First-principles data

r2SCAN+rVV10 with HSE06 band edges predicts that a MnF₂(100) [P4₂/mnm]/Si(111) [Fd3̄m] heterostructure has a valence offset (film less substrate) of -2.00 eV and a conduction offset (film less substrate) of 1.71 eV.
r2SCAN+rVV10 with HSE06 band edges gives Fm-3m K2PtCl6(100) on P21/c Ag2SiS3(001) a valence offset (film less substrate) of -1.86 eV and a conduction offset (film less substrate) of -1.45 eV.
r2SCAN+rVV10 with HSE06 band edges predicts that a CuAlTe₂(110) [I4̄2d]/Ca₂Si(011) [Pnma] heterostructure has a valence offset (film less substrate) of -0.501 eV and a conduction offset (film less substrate) of 0.934 eV.
r2SCAN+rVV10 with HSE06 band edges gives a Na₂Te(110) [Fm3̄m]/InP(110) [F4̄3m] heterostructure a valence offset (film less substrate) of -0.602 eV and a conduction offset (film less substrate) of 0.736 eV.
r2SCAN+rVV10 with HSE06 band edges gives R-3c Al2O3(0001) on Fm-3m Na2S(111) a valence offset (film less substrate) of 0.186 eV and a conduction offset (film less substrate) of 4.80 eV.
r2SCAN+rVV10 with HSE06 band edges predicts that Pm-3m SrMnO3(100) on P63mc ZnO(11-20) has a valence offset (film less substrate) of -0.189 eV and a conduction offset (film less substrate) of -0.760 eV.
r2SCAN+rVV10 with HSE06 band edges predicts that P63/mmc AgAlO2(10-10) on Pm-3m BaSnO3(110) has a valence offset (film less substrate) of 1.91 eV and a conduction offset (film less substrate) of 2.21 eV.
r2SCAN+rVV10 with HSE06 band edges gives R-3m Sb2Te2Se(0001) on Fm-3m SnF3(111) a valence offset (film less substrate) of 2.42 eV and a conduction offset (film less substrate) of -1.34 eV.
r2SCAN+rVV10 with HSE06 band edges predicts that a MgF₂(101) [P4₂/mnm]/BaSiO₃(001) [P2₁2₁2₁] heterostructure has a valence offset (film less substrate) of -2.10 eV and a conduction offset (film less substrate) of 1.07 eV.
r2SCAN+rVV10 with HSE06 band edges gives a MgF₂(110) [P4₂/mnm]/MgB₇(011) [Imma] heterostructure a valence offset (film less substrate) of -4.85 eV and a conduction offset (film less substrate) of 2.63 eV.
r2SCAN+rVV10 with HSE06 band edges gives C2/m Ga4GeO8(001) on C2/m Ga2O3(100) a valence offset (film less substrate) of -0.258 eV and a conduction offset (film less substrate) of -0.178 eV.
r2SCAN+rVV10 with HSE06 band edges predicts that a SrY₂O₄(001) [Pnma]/KZnF₃(110) [Pm3̄m] heterostructure has a valence offset (film less substrate) of 1.67 eV and a conduction offset (film less substrate) of 0.594 eV.
r2SCAN+rVV10 with HSE06 band edges predicts that a Cu₂ZnGeSe₄(101) [I4̄2m]/CuInSe₂(101) [I4̄2d] heterostructure has a valence offset (film less substrate) of 0.270 eV and a conduction offset (film less substrate) of 0.324 eV.
r2SCAN+rVV10 with HSE06 band edges predicts that an AlN(112̄0) [P6₃mc]/C(110) [Fd3̄m] heterostructure has a valence offset (film less substrate) of -2.17 eV and a conduction offset (film less substrate) of -1.83 eV.
r2SCAN+rVV10 with HSE06 band edges gives a CdO(100) [Fm3̄m]/SrTiO₃(110) [Pm3̄m] heterostructure, lattice match 2 a valence offset (film less substrate) of 0.338 eV and a conduction offset (film less substrate) of -2.12 eV.
r2SCAN+rVV10 with HSE06 band edges predicts that a MgGeP₂(110) [I4̄2d]/Ho₂O₂Se(0001) [P3̄m1] heterostructure (remark: 4f levels left out) has a valence offset (film less substrate) of 0.111 eV and a conduction offset (film less substrate) of -0.767 eV.
r2SCAN+rVV10 with HSE06 band edges predicts that a CaGeN₂(101) [I4̄2d]/Rb₂Te(111) [Fm3̄m] heterostructure has a valence offset (film less substrate) of 0.189 eV and a conduction offset (film less substrate) of 1.68 eV.
r2SCAN+rVV10 with HSE06 band edges gives an ErAuSn(110) [F4̄3m]/Ga₂AsP(100) [P4̄m2] [zincblende (110)] heterostructure (remark: 4f levels left out) a valence offset (film less substrate) of 0.515 eV and a conduction offset (film less substrate) of -1.22 eV.
r2SCAN+rVV10 with HSE06 band edges gives a RbYS₂(0001) [R3̄m]/CaS(100) [Fm3̄m] heterostructure a valence offset (film less substrate) of 2.86 eV and a conduction offset (film less substrate) of 2.68 eV.
r2SCAN+rVV10 with HSE06 band edges predicts that F-43m YPtSb(100) on P4/nmm ThOTe(001) has a valence offset (film less substrate) of 1.29 eV and a conduction offset (film less substrate) of 1.39 eV.
r2SCAN+rVV10 with HSE06 band edges gives P-3m1 CaI2(0001) on P-3m1 AgScSe2(0001) a valence offset (film less substrate) of -3.27 eV and a conduction offset (film less substrate) of -0.346 eV.
r2SCAN+rVV10 with HSE06 band edges gives a SrO₂(001) [I4/mmm]/KYS₂(0001) [R3̄m] heterostructure a valence offset (film less substrate) of -3.35 eV and a conduction offset (film less substrate) of -1.90 eV.
r2SCAN+rVV10 with HSE06 band edges gives an InAs(110) [F4̄3m]/ZnGa₂O₄(110) [Fd3̄m] heterostructure a valence offset (film less substrate) of 2.95 eV and a conduction offset (film less substrate) of -1.18 eV.
r2SCAN+rVV10 with HSE06 band edges gives a KZnF₃(100) [Pm3̄m]/WS₂(0001) [P6₃/mmc] heterostructure a valence offset (film less substrate) of -2.63 eV and a conduction offset (film less substrate) of 2.25 eV.
r2SCAN+rVV10 with HSE06 band edges gives a BaBr₂(100) [Pnma]/Sc₂O₃(100) [Ia3̄] heterostructure a valence offset (film less substrate) of 0.204 eV and a conduction offset (film less substrate) of -0.289 eV.
r2SCAN+rVV10 with HSE06 band edges gives an InTaO₄(010) [P2/c]/4H SiC(112̄0) heterostructure a valence offset (film less substrate) of -2.31 eV and a conduction offset (film less substrate) of -0.0962 eV.
r2SCAN+rVV10 with HSE06 band edges predicts that a RuTe₂(100) [Pa3̄]/CaSe(100) [Fm3̄m] heterostructure has a valence offset (film less substrate) of -0.286 eV and a conduction offset (film less substrate) of -2.43 eV.
r2SCAN+rVV10 with HSE06 band edges gives R-3m TlBiS2(10-14) on F-43m YNiSb(110) a valence offset (film less substrate) of -0.751 eV and a conduction offset (film less substrate) of -0.755 eV.
r2SCAN+rVV10 with HSE06 band edges predicts that a Rb₂Se(111) [Fm3̄m]/LiCoO₂(0001) [R3̄m] heterostructure has a valence offset (film less substrate) of 0.400 eV and a conduction offset (film less substrate) of -1.22 eV.
r2SCAN+rVV10 with HSE06 band edges predicts that a HfGeTe₄(010) [Cmc2₁]/RbCaF₃(110) [Pm3̄m] heterostructure has a valence offset (film less substrate) of 4.90 eV and a conduction offset (film less substrate) of -3.17 eV.
r2SCAN+rVV10 with HSE06 band edges predicts that an AlF₃(101̄4) [R3̄c]/K₂PtCl₆(110) [Fm3̄m] heterostructure has a valence offset (film less substrate) of -4.31 eV and a conduction offset (film less substrate) of 3.51 eV.
r2SCAN+rVV10 with HSE06 band edges predicts that a K₃OI(100) [Pm3̄m]/SrTiO₃(100) [Pm3̄m] heterostructure has a valence offset (film less substrate) of 0.335 eV and a conduction offset (film less substrate) of -0.645 eV.